Calculated properties

- MoSe2, sheet: GGA-PBE vacuum work function 5.12 eV
- PtPd3Si4 (#146), using the PtNi3Si4 cell parameters: AM05 DOS near E_F (about ±0.2 eV) 0.350 states/eV per atom
- InCr2FeO4Cl4, 2D sheet: HSE (remark: not the ground state) maximum site-projected spin moment 4.017 Bohr magnetons
- Cr4GaTlC2 (#187): GGA-PBEsol DOS near E_F (about ±0.2 eV) 1.006 states/eV per atom